{"formula": "BN (boron nitride)", "sg": "F-43m, No. 216", "case": "complex of C replacing B and Si replacing B, charge +1, spin 1/2, about Cs symmetry, nucleus: B with 4 N at 1.54 to 1.60 Å, 2.59 Å from the atom with the most spin, mean of 2 alike", "xc": "DD-PBE0 on HSE06 geometries", "remark": "this charge is never the stable one", "a_iso(¹¹B) [MHz]": 5.01, "axial part b of the boron-11 hyperfine tensor (where A∥ = a + 2b) [MHz]": 1.26, "CQ(¹¹B) [MHz]": -0.58, "local spin population from Voronoi analysis [electrons]": 0.009}